First-principles data

At the r2SCAN+U level, BaLaCr₂O₈ (C2, No. 5) shows a quadrupole coupling size (La) of 113 MHz, a highest NQR line (La) of 24.1 MHz, a field gradient Vzz (Cr) of -4.00 ×10²¹ V/m², a field gradient's asymmetry (Cr) of 0.70, a quadrupole coupling size (Cr) of 14.5 MHz and a highest NQR line (Cr) of 7.82 MHz. According to r2SCAN+rVV10, C₇H₁₀Al₃FNO₁₂P₃ (P-1, No. 2) has an electrons per atom (filled shells, N 2p) of 3.1, a band centre from the valence band top (filled shells, N 2p) of -5.89 eV, an electrons per atom (filled shells, H 1s) of 0.7, a band centre from the valence band top (filled shells, H 1s) of -4.81 eV, an electrons per atom (filled shells, Al 3p) of 0.7 and a band centre from the valence band top (filled shells, Al 3p) of -4.70 eV. At the r2SCAN+rVV10 level, Ba₂PtSbN (P4/mmm, No. 123) shows a width of hyperbolic range of 2.15 eV and a mean interband ε2 from 800 to 2500 nm of 3.8. According to DFT (r2SCAN), ScMgSi (I4/mmm, No. 139) has a wavelength (dip in reflectance) of 700 nm and a reflectance (dip in reflectance) of 46 %. According to r2SCAN+rVV10 shifted to the HSE06 gap, FrNaAg₂Po₂ (P-3m1, No. 164) has a refractive index at long wavelengths of 3.11, an electronic permittivity of 9.64, a refractive index at 589 nm of 2.92, a birefringence at long wavelengths of 0.496, a birefringence at 589 nm of 0.001 and an onset of direct absorption at 1 per μm of 0.50 eV. According to DFT (r2SCAN), BaInSn (P3m1) has an interband ε2 (0.5 eV) of 1.5, an interband ε2 (0.75 eV) of 6.9, an interband ε2 (1 eV) of 7.1, an interband ε2 (1.25 eV) of 9.4, an interband ε2 (1.5 eV) of 20 and an interband ε2 (2 eV) of 15. At the DFT (r2SCAN) level, Rb2TiF6 (P63mc) shows a field gradient Vzz (Ti) of 0.71 ×10²¹ V/m², a field gradient's asymmetry (Ti) of 0.00, a quadrupole coupling size (Ti) of 4.26 MHz and a highest NQR line (Ti) of 0.913 MHz. At the hybrid DFT (HSE06) level, TiFeRhGa (F-43m) shows a calculated least direct gap of 0.34 eV. According to r2SCAN+rVV10, K3Dy2HoS6 (C2/m) (remark: 4f levels left out) has an energy above hull of 0.0 meV/atom and a density of 4.38 g/cm³. According to DFT (r2SCAN), La2Ir2Pt2P3 (I-4m2) has a nearest neighbours (Pt–P) of 2.34 Å, a nearest neighbours (Ir–P) of 2.46 Å and a nearest neighbours (La–P) of 3.11 Å. At the r2SCAN+rVV10 level, Rb₆AuCl₄ (Cmcm, No. 63) shows a nearest neighbours (Rb–Cl) of 3.24 Å and a nearest neighbours (Rb–Au) of 3.45 Å. According to DFT (r2SCAN), Tb₅Ru₁₉P₁₂ (P-62m, No. 189) (remark: metallic, and in good metals electrons carry most of the heat) has a bulk over shear modulus of 2.34, a longitudinal sound speed of 6.04 km/s, a transverse sound speed of 3.15 km/s, a mean sound speed of 3.53 km/s, a Debye temperature of 428 K and a minimum lattice thermal conductivity of 1.1 W/(m K). According to DFT (r2SCAN), SrRuIrP₂ (I-4m2, No. 119) has a mean Bader basin volume (Sr) of 18.7 Å³, a mean Bader basin volume (Ru) of 16.7 Å³, a mean Bader basin volume (Ir) of 19.6 Å³ and a mean Bader basin volume (P) of 19.2 Å³. According to r2SCAN+rVV10, ScTe₅ (Cmcm, No. 63) has a shear modulus of 11.9 GPa, a Young's modulus of 30.7 GPa, a Poisson ratio of 0.28, a density of 5.63 g/cm³, a hydrostatic bulk modulus of 21.1 GPa and a universal anisotropy index of 4.6. At the DFT (r2SCAN) level, Cu4Zn (I4/m) shows an absorption of a small sphere in water (400 to 700 nm) of 32 μm²/μm³ and an absorption of a small sphere in water (700 to 1350 nm) of 0.44 μm²/μm³. According to r2SCAN+rVV10, CsCuPuS3 (Cmcm) has an effective density of valence states at 300 K of 9.9e+19 per cm³, a distance to the next valence band of its spin of 0.19 eV and a distance to the valence top of the other spin of 0.41 eV.